Calculated properties

Q: What does r2SCAN+rVV10//rev-vdW-DF2 give for CF adsorbed on Rh(111) (remark: the same calculation in rev-vdW-DF2 missed its lab check; the slab's lower magnetic state isn't used)?
A: The E$_{form}$ (ref. CH$_4$(g), HF(g), H$_2$(g)) is 1.11 eV.

Q: What does LAK on r2SCAN geometries give for an In atom (neighbours O at 2.05, 2.06, 2.07 and 2.10 Å; nearest metal Ga at 3.16 Å; 2.16 Å from the defect) at an O vacancy (charge +1; the missing O was bonded to 2 In and 2 Zn; nearest metals In at 2.0 Å, Zn at 2.1 Å, In at 2.2 Å, Zn at 2.6 Å and Ga at 3.6 Å) in amorphous indium gallium zinc oxide with an atomic ratio of In:Ga:Zn = 5:1:6 (remark: a learned potential made the glass; this form is never the stable one in HSE06)?
A: The integrated s spin density within the atom's PAW sphere is 0.006 electrons, the n$_p$↑ − n$_p$↓ within the atomic PAW sphere is 0.001 electrons and the net spin of d character in the atom's projector augmented-wave sphere is 0.004 electrons.

Q: What does transition-state theory on r2SCAN+rVV10 give for the reaction SiH(NMe2)3 → Si(NMe2)3* + H* (SiH(NMe2)3 = tris(dimethylamino)silane) at a full inhibitor layer of (dimethylamino)trimethylsilane (bound by SiMe3(NMe2) → SiC5H14N* + ½ H2; 2.0 per nm²) on bare W(110) (1.48 nm² cell, gas at 10 Pa) (remark: not checked against measurements; a product has no bond to the surface, and might desorb; from a constrained structure, not a true saddle; other bonds change too; with estimated vibrations)?
A: The log10 of the net turnover frequency in s⁻¹ at 150 °C, neglecting competing reactions is -16.1, the log10 of the net turnover frequency in s⁻¹ at 250 °C, neglecting competing reactions is -13.8 and the log10 of the net turnover frequency in s⁻¹ at 350 °C, neglecting competing reactions is -12.2.

Task: estimate the one-shot HSE06 on r2SCAN+rVV10 orbitals and geometries result for a (10-10) slab in vacuum with 2 cation layers cleaved from bulk wurtzite AlN (space group P6_3mc) (clean surface) (remark: not checked against measurements; it may have no barrier to the lower form; only metastable; the k-mesh can miss a band edge).
Answer: average ionization potential of the two surfaces 6.49 eV, χ (mean of both faces) 2.73 eV and computed energy gap (counting any surface states) 3.77 eV

Q: What does DD-PBE0 + transition-state theory with r2SCAN prefactors give for interstitial H in amorphous In-Zn oxide (In:Zn = 1:1) (162-atom sample no. 5) (remark: a learned potential made the glass; the activation energy is too high, to judge by measurements)?
A: The activation energy for defect diffusion (charge +1, 100–400 °C) is 1.35 eV and the log10 of the frequency factor D$_0$ for diffusion in cm²/s, charge +1, 100–400 °C is -0.8.

Q: What does transition-state theory on ωB97M-V//r2SCAN+rVV10 give for the ligand transfer F* + SiCl4 → Cl* + SiFCl3, which hands Cl to a top Si atom (originally bonded to 3 N and 1 F) on β-Si$_3$N$_4$(0001) (θ_F = 6.0 nm⁻², θ_NH = 6.0 nm⁻²) (surface area of 1.50 nm² per cell) (remark: r2SCAN+rVV10 missed its lab check on barriers)?
A: The log10(rate/s⁻¹) per free site, from the gas at 1 Torr and 150 °C is -23.2, the log10(rate/s⁻¹) per free site, from the gas at 1 Torr and 250 °C is -18.6, the log10(rate/s⁻¹) per free site, from the gas at 1 Torr and 350 °C is -15.4, the log10 of the surface reaction rate constant in s⁻¹ at 150 °C, from the adsorbed state is -16.6, the log10 of the surface reaction rate constant in s⁻¹ at 250 °C, from the adsorbed state is -11.2 and the log10 of the surface reaction rate constant in s⁻¹ at 350 °C, from the adsorbed state is -7.6.

Q: What does HSE06 on r2SCAN geometries give for an O atom (bonded to 4 In; 3.89 Å from the defect) at an O vacancy holding two H (charge +2; as one H on metal and a hydroxyl; the missing O was bonded to 4 In; nearest metals In at 2.1 Å, In at 2.5 Å, In at 2.8 Å, In at 2.9 Å and In at 3.5 Å) in am-In$_2$O$_3$ (remark: such values missed their lab check; a learned potential made the glass)?
A: The C_Q (e²qQ/h) of ¹⁷O is 3.67 MHz.

Q: What does DFT-r2SCAN give for SiO$_2$ (space group P3$_1$21) (α-quartz phase, (0001) biaxial tension with equal in-plane strains, zero out-of-plane normal stress) (remark: on a k-mesh that may miss the band edges)?
A: The computed band-gap energy under 6% equibiaxial strain is 6.18 eV, the computed band-gap energy under 6.2% equibiaxial strain is 6.16 eV, the computed band-gap energy under 6.5% equibiaxial strain is 6.15 eV, the computed band-gap energy under 7% equibiaxial strain is 6.12 eV, the computed band-gap energy under 8% equibiaxial strain is 6.04 eV and the computed band-gap energy under 10% equibiaxial strain is 5.84 eV.

Task: estimate the scalar-relativistic r2SCAN result for an isolated neutral C–Ga atom pair (ΔE = E$_{pair}$ − ΣE_atom, lowest electronic state identified) (remark: not checked against measurements).
Answer: interatomic potential at 1.5 Å -0.328 eV and interatomic potential at 1.6 Å -1.808 eV

Task: estimate the r2SCAN molecular dynamics result for the recoil ejection of F from the surface of Si(111) with one Si-H bond per outermost atom, of which 2.6 per nm² are converted to Si-F (outermost F atom with 1 F-Si bond to the surface, 6.659 eV recoil along the outward surface normal, 1.15 nm² cell, 0 K, single trajectory).
Answer: ΔE$_{pot}$(t = 6.87 fs) 1.64 eV, ΔE$_{pot}$(t = 15.18 fs) 3.31 eV, ΔE$_{pot}$(t = 24.18 fs) 4.37 eV, ΔE$_{pot}$(t = 36.18 fs) 5.13 eV, ΔE$_{pot}$(t = 51.18 fs) 5.52 eV and ΔE$_{pot}$(t = 67.68 fs) 5.64 eV

Task: estimate the r2SCAN ΔSCF on r2SCAN+rVV10 geometries result for an O atom (in C5H2F5O2; bonded to H and C, and to Ti of the surface; donating an H bond to O) of reacted hexafluoroacetylacetone (enol) (split into C5H2F5O2 (on Ti) and F (on Ti)) on bare TiN(100) (coverage 0.86 per nm²) (remark: not checked against measurements; other products may be lower).
Answer: core-level O 1s binding-energy shift (relative to O bonded to H and C in gaseous Hhfac, after adding the adsorbate-free surface's work function) -3.60 eV, initial-state part of the O 1s shift (relative to O bonded to H and C in gaseous Hhfac, after adding the adsorbate-free surface's work function) -1.65 eV and final-state (screening) part of the O 1s shift (relative to O bonded to H and C in gaseous Hhfac, after adding the adsorbate-free surface's work function) -1.95 eV

Task: estimate the RPA@PBEsol//r2SCAN+rVV10 result for MoOCl4 adsorbed on hydroxylated anatase TiO2(001), with 4.7 terminal OH per nm² (coverage 0.78 per nm², intact) (remark: not checked against measurements; the real surface's reconstruction is left out).
Answer: adsorption energy (negative if bound) -1.04 eV

Task: estimate the HSE06-D3(BJ)//r2SCAN+rVV10 result for the reaction In* + 3 F* + 3 Hhfac(g) → In vacancy + In(hfac)3(g) + 3 HF(g) at a top In atom (originally bonded to 6 F) on InF3(01-12) (1.17 nm² cell) (remark: r2SCAN+rVV10 missed its lab check on which materials etch).
Answer: overall reaction energy, normalized per atom removed 2.96 eV

Q: What does HSE06 on r2SCAN geometries give for an In atom (bonded to 5 O at 2.10 to 2.20 Å) in amorphous indium-zinc oxide (1:3 In:Zn) (defect-free, melt-quenched sample 1) (remark: such values missed their lab check, which had only other elements; a learned potential made the glass; the sign means little, as η is near 1)?
A: The ¹¹⁵In quadrupolar coupling constant C_Q is 230 MHz.

Task: estimate the ωB97M-V//ωB97X-D3(BJ) result for the gas-phase dissociation MgBr2⁻ → MgBr⁻ + Br (remark: not checked against measurements).
Answer: 0 K dissociation energy 3.46 eV

Q: What does r2SCAN+rVV10 give for one Li adatom on freestanding perfect 1H-WSe$_2$ monolayer with the in-plane lattice expanded by 4% biaxially (at the site where it adsorbs) (remark: the spin state depends on the k-mesh)?
A: The Hirshfeld magnetic moment of Li is 0.00 μ_B and the total magnetic moment is 1 μ_B.

Task: estimate the DFT-PBEsol result for tetragonal (P42/nmc) ZrO2 with Y on 12.5% of the cation sites and Ta on 12.5% of the cation sites (stress-free, one quasi-random Zr24Y4Ta4O64 cell) (remark: not checked against measurements).
Answer: ε$_∞$ (mean) 5.47

Task: estimate the HSE06 ΔSCF on r2SCAN+rVV10 geometries result for a Si atom (bonded to 3 O and C, and to O of the surface) of intact adsorbed Si(nPr)(OMe)3 on (-111)-oriented monoclinic HfO$_2$ after surface hydroxylation (2.3 × 10¹⁴ terminal and 2.3 × 10¹⁴ bridging OH groups/cm²) (0.76 nm⁻² coverage) (remark: its lab check passed, but had no case like this).
Answer: Si 2p3/2 BE (vs. E$_{vac}$ of the adsorbate-free surface, one-point calibration to experiment) 107.14 eV

Task: estimate the DD-PBE0 on HSE06 geometries result for a N interstitial in GaN (charge 0, spin 1/2, about Cs symmetry, nucleus: Ga with 4 N at 1.88 to 1.94 Å, 1.88 Å from the atom with the most spin) (remark: the isotropic part lacks core polarization).
Answer: A$_{iso}$(⁶⁹Ga) -72.2 MHz and axial hyperfine coupling constant b of ⁶⁹Ga (with A∥ = a + 2b) -1.71 MHz

Task: estimate the DFT-r2SCAN result for an In atom (bonded to 4 O; 3.72 Å from the defect) at an O vacancy holding one H (charge +1; as H on metal; the missing O was bonded to 2 In, 1 Ga and 1 Zn; nearest metals In at 2.1 Å, Ga at 2.1 Å, In at 2.2 Å, Zn at 2.4 Å and Zn at 3.4 Å) in amorphous indium gallium zinc oxide with an atomic ratio of In:Ga:Zn = 4:1:1 (remark: such values missed their lab check, which had only other elements; a learned potential made the glass).
Answer: ¹¹⁵In quadrupolar coupling constant C_Q -226 MHz and quadrupolar asymmetry parameter η$_Q$ 0.63

Q: What does ωB97M-V//r2SCAN+rVV10 give for a full inhibitor layer of trimethoxy(propyl)silane (bound by Si(nPr)(OMe)3 + H* → SiC5H13O2* + CH4O) on amorphous Ta$_2$O$_5$ with 4.7 OH per 100 Å² of surface (1.27 nm² supercell, coverage of 1.6 molecules/nm²) (remark: r2SCAN+rVV10 missed its lab check on layers' densities and losses; one patch of a glass that a learned potential made; the slab has a lower form)?
A: The total reaction energy of the layer divided by its number of molecules is -1.23 eV and the reaction energy of re-inserting the least stable molecule into the layer is -1.11 eV.

Q: What does LAK ΔSCF on r2SCAN geometries give for low-density a-InGaZnO$_4$ (ρ = 4.75 g/cm³) (defect-free, melt-quenched sample 5) (remark: such values missed their lab check; a learned potential made the glass)?
A: The change in the average core-level separation E$_b$(O 1s) − E$_b$(In 3d) compared with the In$_2$O$_3$ crystal is 0.19 eV, the Δ(ΔBE) vs. crystalline β-Ga$_2$O$_3$ (mean O 1s BE minus mean Ga 2p BE) is -0.10 eV and the change in the average core-level separation E$_b$(O 1s) − E$_b$(Zn 2p) compared with the ZnO crystal is -0.17 eV.

Q: What does r2SCAN+rVV10 give for a shorted PbTiO$_3$-based FeCAP (P4mm phase, (001) orientation) with Pt(001) electrodes (17 cation planes thick, ending in TiO2, fcc Pt strained to fit the film, abrupt single-domain model, with Sn in place of all the outermost cations at its top interface, polarized toward the top interface, planes counted from the interface that the polarization points away from) (remark: not checked against measurements)?
A: The layer-resolved density of states at E$_F$ for cation layer 1 is 0.036 per eV per cation, the layer-resolved density of states at E$_F$ for cation layer 2 is 0.0029 per eV per cation, the layer-resolved density of states at E$_F$ for cation layer 3 is 0.00061 per eV per cation, the layer-resolved density of states at E$_F$ for cation layer 4 is 7.4e-05 per eV per cation, the layer-resolved density of states at E$_F$ for cation layer 5 is 1.9e-05 per eV per cation and the layer-resolved density of states at E$_F$ for cation layer 6 is 1.1e-05 per eV per cation.

Task: estimate the rev-vdW-DF2 result for the reaction TiCl4* + Si* → TiCl3* + SiCl* on Si/Ti-terminated C54-TiSi2(131) (axes a < b < c) (remark: this method puts whole depositions too far uphill).
Answer: surface reaction energy ΔE, each adsorbate in its own cell 0.02 eV

Q: What does LC-ωPBE-D3(BJ)/SMD//B3LYP-D4 with no outer waters and a literature proton hydration energy give for the aqueous equilibrium [CoCl4(H2O)2]⁻ ⇌ [CoCl4(OH)]²⁻ + H2O + H⁺ (remark: the same calculation in ωB97M-V/SMD missed its lab check; the method's mean absolute error on like measurements is 4.1 log units; a closed shell was kept, though an open one is lower; a structure keeps a stray imaginary mode)?
A: The −log K$_a$ at 25 °C is 6.9.

Q: What does DFT-r2SCAN give for a Zn atom (bonded to 4 O; 3.63 Å from the defect) at an O vacancy holding one H (charge -1; as H on metal; the missing O was bonded to 4 Zn; nearest metals Zn at 1.9 Å, Zn at 2.1 Å, Zn at 2.1 Å, Zn at 2.8 Å and Zn at 3.0 Å) in amorphous In-Ga-Zn oxide (In:Ga:Zn = 1:1:4) (remark: such values missed their lab check; a learned potential made the glass; it may ionize in a larger cell; metals trap two of the electrons, and in HSE06 such forms are almost never as stable as charge +1)?
A: The nuclear quadrupole coupling constant C_Q of ⁶⁷Zn is 9.8 MHz and the quadrupolar asymmetry parameter η$_Q$ is 0.78.

Task: estimate the r2SCAN+rVV10//rev-vdW-DF2 result for Al(CH3)2Cp adsorbed on Al-terminated θ-CuAl2(001) (remark: the same calculation in rev-vdW-DF2 missed its lab check on binding energies).
Answer: harmonic Gibbs free energy of adsorption at 10 Pa and 200 °C 0.29 eV, harmonic Gibbs free energy of adsorption at 10 Pa and 300 °C 0.61 eV and harmonic Gibbs free energy of adsorption at 10 Pa and 400 °C 0.93 eV

Task: estimate the PBEsol ΔSCF on r2SCAN+rVV10 geometries result for an O atom (bonded to C, and to 2 Mo of the surface) of intact adsorbed butanal on bare Mo(110) (coverage 0.89 per nm²) (remark: not checked against measurements).
Answer: core-level O 1s binding-energy shift (relative to O bonded to C in gaseous butanal, after adding the adsorbate-free surface's work function) -2.13 eV

Task: estimate the r2SCAN+rVV10 result for the reaction Hf-O + NH3 → Hf-NH2 + H-O of one molecule with one Hf-O bond in HfSiO$_4$ in non-crystalline form (at one 1.97 Å bond picked for a low transition state and for a low product, with the attacked Hf bonded to 6 O, and the leaving O to 2 Hf at an angle of 107° to the bond, at the transition state) (remark: a learned potential made the glass; other bonds change too; the attacked bond doesn't fully break).
Answer: net Bader charge of the hafnium atom under attack 2.65 e, Bader charge on the leaving O atom -1.28 e, net Bader charge on the reacting molecule's N -1.41 e and Bader charge of the transferred hydrogen 0.59 e

Task: estimate the DFT-HSE06 result for Pt on Si's site in zinc-blende SiGe (space group F-43m) (an ordered alloy, net spin 1 μB at charge +1 and 2 μB at charge 0) (remark: the same atoms are lower as another defect; the spin is unsure).
Answer: transition level ε(+/0) measured from the VBM 0.34 eV and transition level ε(+/0) measured down from the CBM 0.76 eV

Task: estimate the ωB97X-D3(BJ) result for the transition state of the gas-phase ligand exchange Ru(MeCp)2 + AlH3 → RuH(MeCp) + AlH2(MeCp) (singlet pathway, elementary step 1 of 2).
Answer: imaginary frequency magnitude 400 cm^-1, r_Ru–Al (extra reactant–reactant bond) 2.88 Å, Mayer bond order of the extra ruthenium–aluminum bond connecting the two reactant fragments 0.26 and overall charge on the first reactant's atoms by Hirshfeld (stockholder) partitioning 0.29 e

Q: What does harmonic transition-state theory on optB88-vdW//rev-vdW-DF2 give for the decomposition of surface-bound SiH$_3$SiHSiH$_3$ to surface-bound SiH$_3$SiH and SiH$_3$ on silicon-terminated tetragonal WSi$_2$(112) (remark: the same calculation in rev-vdW-DF2 missed its lab check on barriers; no saddle, as the path falls straight to the products)?
A: The decadic logarithm of the forward rate coefficient in s⁻¹ at 200 °C is 6.5, the decadic logarithm of the forward rate coefficient in s⁻¹ at 300 °C is 7.4, the decadic logarithm of the forward rate coefficient in s⁻¹ at 400 °C is 8.1 and the base-10 logarithm of the per-site reverse rate constant in s⁻¹ at 300 °C and unit coverages is 3.5.